With r2SCAN, we obtain for WB6 (Pmm2, #25) a theoretical Eg of 0.00 eV.

With r2SCAN, we obtain for La3ScGe3 (Pbam, #55) a theoretical Eg of 0.00 eV.

With HSE06, we obtain for zinc oxide (ZnO) (Pa-3, #205) a theoretical Eg of 1.87 eV. Measurements on ZnO (wurtzite, P63mc) find a band gap of 3.37 eV (bulk).

Calculations on LiYMo3O8 (P3m1, #156) with HSE06 yield a theoretical Eg of 2.48 eV.

With r2SCAN, we obtain for MgWAg2 (P4/nmm, #129) a theoretical Eg of 0.00 eV.

Calculations on CoIn2Te4 (P-3m1) with HSE06 yield a theoretical Eg of 0.00 eV.

With HSE06, we obtain for Ca6Pd5RhF24 (Fmmm) a theoretical Eg of 2.94 eV.

Calculations on MnAlSi2 (C2/m, #12) with r2SCAN yield a theoretical Eg of 0.00 eV.

Calculations on Mo3S7 (C2, #5) with r2SCAN+rVV10 yield a theoretical Eg of 1.01 eV.

Calculations on NbRu3SnSb3 (R3, #146) with r2SCAN+rVV10 yield a theoretical Eg of 0.00 eV.

Calculations on Li4HgS3 (P-4m2, #115) with HSEsol yield a theoretical Eg of 2.20 eV.

With HSE06, we obtain for CsBaSi2NH6F22 (P1) a theoretical Eg of 6.89 eV.